DFT results

monoclinic YLuH₄S₄Cl₂ (Pm) by r2SCAN (remark: doubtful) -> hole conductivity effective mass (directional harmonic mean) 0.901 mₑ
cubic Ag₄I₃Cl (Pm3̄m) by r2SCAN -> hole conductivity effective mass (directional harmonic mean) 0.415 mₑ
CaZrTi2O7 (C2) by SOGGA -> hole conductivity effective mass (directional harmonic mean) 2.126 mₑ
monoclinic Y₂TaNbO₈ (C2) by LDA -> hole conductivity effective mass (directional harmonic mean) 1.787 mₑ, highest zone-center phonon frequency of the computed cell 810.2 cm^-1, energy of mixing ΔE_mix (reference states: YTaO₄ and YNbO₄, both in space group C2/c) 0.028 meV atom⁻¹
cubic N₂H₈AtCl (F4̄3m) by r2SCAN+D4 -> hole conductivity effective mass (directional harmonic mean) 1.935 mₑ, highest zone-center phonon frequency of the computed cell 3270 cm^-1, energy of mixing ΔE_mix (reference states: NH₄At and NH₄Cl, both in space group P4̄3m) 27.53 meV atom⁻¹
LaYTl2Te2S2 (P2/m) by r2SCAN+SOC -> hole conductivity effective mass (directional harmonic mean) 0.246 mₑ
trigonal CaSn₂Te₃ (P3̄m1) by r2SCAN+SOC -> hole conductivity effective mass (directional harmonic mean) 0.104 mₑ
Ba2GaNbO6 (Fm-3m) by LDA (remark: doubtful) -> hole conductivity effective mass (directional harmonic mean) 1.246 mₑ
orthorhombic Ga₄AlP₄Sb (Imm2) by LDA -> hole conductivity effective mass (directional harmonic mean) 0.299 mₑ
rhombohedral MgHgZn₃Se₅ (R3m) by r2SCAN+D3(BJ) -> hole conductivity effective mass (directional harmonic mean) 0.330 mₑ
AgBSSe (I212121) by r2SCAN (remark: doubtful) -> hole conductivity effective mass (directional harmonic mean) 0.991 mₑ
triclinic Be₄Br₆ICl (P1) by PBEsol+D3 (remark: doubtful) -> hole conductivity effective mass (directional harmonic mean) 4.619 mₑ
NaK3ZrSe4 (P-43m) by LDA+SOC (remark: doubtful) -> hole conductivity effective mass (directional harmonic mean) 5.731 mₑ
monoclinic LuSbO₄ (P2/c) by AM05 (remark: doubtful) -> hole conductivity effective mass (directional harmonic mean) 2.622 mₑ
trigonal LiSrCuCl₆ (P312) by HISS -> hole conductivity effective mass (directional harmonic mean) 1.072 mₑ, maximum local spin moment 0.869 μ_B
rhombohedral KY₂NbO₆ (R3) by OFR2 (remark: doubtful) -> hole conductivity effective mass (directional harmonic mean) 2.547 mₑ